compound; space group; case; functional; remark; result
Ba2CdPoO6; Fm-3m; -; revM06; -; computed electronic gap between occupied and empty levels 2.645 eV
VBiMnO5; P1; Ag substitutional on Mn (Ag_Mn), 1-in-4 replacement; GGA-PBEsol; -; computed electronic gap between occupied and empty levels 0.413 eV
stannite-type HgCu2SiTe4; -; Pd substitutional on Cu (PdCu), 1-in-8 replacement; GGA-PBEsol; -; computed electronic gap between occupied and empty levels 0.000 eV
CdCu2SiS2Se2; C2; Tl substitutional on Cd (TlCd), 1-in-4 replacement; HSE06 hybrid DFT; -; computed electronic gap between occupied and empty levels 0.000 eV
SnFeLaSrO6; Pc; Mn substitutional on Fe (MnFe), 1-in-4 replacement; HSE06 hybrid DFT; not the ground state; "computed electronic gap between occupied and empty levels 2.421 eV; total spin magnetic moment of the cell 19 μ_B; maximum local spin moment 4.172 μ_B"
SnTl2F2Cl4; C2/m; Hg substitutional on Tl (HgTl), 1-in-8 replacement; PBEsol0; -; "computed electronic gap between occupied and empty levels 1.888 eV; total spin magnetic moment of the cell 1 μ_B; maximum local spin moment 0.489 μ_B"
ordered ZnS0.625Se0.25Te0.125; P3m1; neutral Te on the Zn site (TeZn) (site 5 of 8), 48 atoms per supercell; DFT-LDA; -; computed electronic gap between occupied and empty levels 0.000 eV
ilmenite-type calcium tin oxide; -; Na substitutional on Ca (NaCa), 1-in-8 replacement; r2SCAN50; -; "computed electronic gap between occupied and empty levels 0.000 eV; total spin magnetic moment of the cell 1 μ_B; maximum local spin moment 0.169 μ_B"
HfSnSSe3; P1; Bi substituting for Se (site 2 of 3), 1 in 18; rVV10; -; computed electronic gap between occupied and empty levels 0.000 eV
PdBaAsO5; C2/c; C substitutional on As (CAs), 1-in-4 replacement; HSE06 hybrid DFT; -; "computed electronic gap between occupied and empty levels 1.441 eV; maximum local spin moment 0.489 μ_B"
TlYP2Se6; P2_1; Cl substitutional on Se (ClSe) (site 6 of 6), Cl doping level: 4.17%; HSE06 hybrid DFT; -; "computed electronic gap between occupied and empty levels 1.024 eV; total spin magnetic moment of the cell 1 μ_B; maximum local spin moment 0.209 μ_B"
ordered Sn0.1875Ge0.75Si0.0625; P3m1; -; r2SCAN meta-GGA; -; computed electronic gap between occupied and empty levels 0.000 eV
MgCd2SnO4; Amm2; -; DSH; -; computed electronic gap between occupied and empty levels 1.542 eV
MgH6Cu3O6Cl2; P-3m1; -; HSE06 hybrid DFT; -; "computed electronic gap between occupied and empty levels 3.789 eV; maximum local spin moment 0.739 μ_B"
Cd4Hg4S5Te3; Pm; neutral Hg vacancy (site 2 of 4), 32-atom cell; r2SCAN meta-GGA; -; computed electronic gap between occupied and empty levels 0.000 eV
Al2Ru; I4/mmm; Pb substitutional on Ru (PbRu), Pb doping level: 11.1%; HSE06 hybrid DFT; doubtful: the moment doesn't fit the electron count, so bands are partly filled on this k-mesh; "computed electronic gap between occupied and empty levels 0.000 eV; total spin magnetic moment of the cell 1.757 μ_B; maximum local spin moment 0.349 μ_B"